At the TM level, K2 O1 [No. 136] shows a computed Eg of 0.39 eV.
At the MEAM (force field) level, Co4 Cr3 Fe1 [No. 139] shows a bulk modulus B of 202 GPa.
According to HSE12+SOC, BaAgCuSe2 [Cmme] (remark: doubtful: the cell is unstable against strain in DFT) has a bulk modulus B of 46 GPa.
At the r2SCAN+D3(BJ) level, C₁₈H₁₀Cl₂O₂S₂ [No. 2] (uniaxial ε_[100] = +1.5%, ε⊥ = 0) shows a total energy per atom referenced to zero strain of 0.122 meV/atom and a uniaxial stress (+ tensile, − compressive) of 0.243 GPa.
According to r2SCAN, P1 Sn1 Te3 [No. 11] has a density of states within about 0.4 eV of the Fermi energy of 0.349 states/eV per atom.
According to PET-OMAD-S (machine-learned potential), Cl2 Li5 P1 S4 [No. 38] has a volume of 18.1 A^3/atom.
At the r2SCAN+SOC level, Al4 Cu2 Ir1 [No. 65] (under an applied pressure of 1.5 GPa) shows a computed Eg of 0.00 eV.
At the HSE06+D3 level, Bi2 Se3 [No. 12] (under an applied pressure of 2 GPa) shows a longest Bi–X distance (X = first-shell neighbor) of 3.044 Å and a ΔV/V of -8.636 %.
According to LDA, C5 Si3 Ti1 V1 [No. 156] (lattice parameters set to TiSi₃TaC₅ values) has a total magnetic moment per atom of 0.00 μB per atom.
At the PET-OMat-S (machine-learned potential) level, ordered Hg₀.₅Zn₀.₅Se [No. 186] shows a lowest optical-branch frequency at the BZ center (negative for an imaginary mode) of 22.04 1/cm.
In the lab, S3 Sb2 (amorphous) shows a formation enthalpy of -35.2 kcal/mol, or -0.305 eV/atom (298 K, orange form). According to r2SCAN-L, S3 Sb2 [No. 167] has an enthalpy of formation of -0.23 eV atom⁻¹.
At the PET-MAD-S 1.6 (machine-learned potential) level, C4 Mo1 Ta3 [No. 221] shows an enthalpy of formation of -0.52 eV atom⁻¹.
According to PET-OMat-S (machine-learned potential), HgMg5Se4Te2 [P3m1] has a lowest optical-branch frequency at the BZ center (negative for an imaginary mode) of 18.29 1/cm.
At the HSE06 level, Ga1 In1 Pt1 [No. 129] shows a density of states within about 0.2 eV of the Fermi energy of 0.329 states/eV per atom.
According to r2SCAN, Sc4BSb2 [I4/mmm] (-3% biaxial strain in the (100) plane, other dimensions held) has a mean nearest-neighbour (NN) spacing of 2.428 Å, a shortest center-to-vertex distance in the B coordination polyhedron of 2.211 Å and a longest B–X distance (X = first-shell neighbor) of 2.301 Å.
According to r2SCAN, ordered Rb₀.₅K₀.₅CuC₂ [No. 115] (under an applied pressure of 2 GPa) has a volume of 21.2 A^3/atom.
At the r2SCAN level, S1 Sn1 Sr3 [No. 221] shows an a of 5.641 Å, a density of 3.826 g/cm³ and a mean nearest-neighbour (NN) spacing of 3.054 Å.
At the MACE-MPA-0 (machine-learned potential) level, FeCo5Cd2 [I4/mmm] shows an enthalpy of formation of 0.18 eV atom⁻¹.
According to PET-OMat-S (machine-learned potential), Hf3 N4 Nb1 [No. 69] has an enthalpy of formation of -1.62 eV atom⁻¹.
At the TASK level, LiNbO2 [P63/mmc] (-1.2% uniaxial strain along [11-20]) shows an electron band mass of 1.33 m_e.
At the PET-MAD-S 1.6 (machine-learned potential) level, PdPb [Cmcm] shows a volume of 22.2 A^3/atom.
According to HSE06, Ag1 Au1 Cl6 [No. 149] (under an applied pressure of 1.5 GPa) has a ΔV/V of -5.751 %.
According to LDA, Co4 In1 Pt5 [No. 123] has a bulk modulus B of 248 GPa.
According to HSE06, S4 Se1 Sr6 Te1 [No. 12] (under an applied pressure of 0.5 GPa) has an a of 7.569 Å, a length of lattice vector b of 13.10 Å, a unit-cell edge length c of 7.565 Å, a density of 4.051 g/cm³, a mean nearest-neighbour (NN) spacing of 3.004 Å and a shortest center-to-vertex distance in the S coordination polyhedron of 2.965 Å.
At the LDA level, Hf1 Se4 Ta1 [No. 164] ((0001) in-plane biaxial strain of +1.5%, no out-of-plane cell relaxation) shows a computed Eg of 0.00 eV.
According to r2SCAN, Pb5STe4 [R-3m] (+0.75% biaxial strain in the (11-20) plane) has an electron band mass of 0.16 m_e.
Experiment gives Mg1 O6 Sb2 (bystromite, P42/mnm) a refractive index of 1.885 (at 589 nm). According to PBEsol, Mg1 O6 Sb2 [No. 162] has a lowest optical-branch frequency at the BZ center (negative for an imaginary mode) of 117.0 1/cm, a mean high-frequency relative permittivity of 3.822, a polarization-averaged long-wavelength refractive index of 1.955 and a refractive index difference ne − no of -0.192.
According to r2SCAN, Cs1 Dy1 O2 [No. 166] (remark: doubtful: the average over energy may be far from the value at the Fermi level itself, and can even change the other way) has a density of states within about 0.2 eV of the Fermi energy of 1.108 states/eV per atom.
At the LDA level, In4PSb3 [R3m] shows a computed Eg of 0.00 eV.
At the PET-OMat-S (machine-learned potential) level, Na2 Pd1 S2 [No. 36] (remark: without LO-TO splitting) shows an ω_max(Γ) of 319 1/cm.
According to LDA, Hf3FeIr2 [P4/mmm] (+1.2% biaxial strain in the (001) plane) has a spin polarization around the Fermi energy of 23.51 % and a largest atomic spin magnetic moment of 1.029 μ_B.
In the lab, unstrained RbF (rock-salt, Fm-3m) shows a density of 3.74 g/cm³. According to PBEsol, B1 RbF (-1% [001] uniaxial strain) has a density of 3.956 g/cm³, a mean nearest-neighbour (NN) spacing of 2.776 Å, a shortest center-to-vertex distance in the Rb coordination polyhedron of 2.776 Å, a longest Rb–X distance (X = first-shell neighbor) of 2.810 Å and a mean transverse strain ε_trans of 0.191 %.